Task: estimate the r²SCAN result for ZrFeAs (I4/mmm).
Answer: absorption of a small sphere in water (400 to 700 nm) 15 μm²/μm³ and absorption of a small sphere in water (700 to 1350 nm) 5.1 μm²/μm³